{"compound": "Cd2In3GaS8", "space_group": "C2", "method": "DFT (PBEsol)", "volume per atom [Å³ per atom]": 24.3}
{"compound": "GeSi9", "space_group": "I-4m2", "method": "r2SCAN meta-GGA", "remark": "doubtful: it includes the strain energy of another functional's geometry", "enthalpy of formation [eV/atom]": 0.01}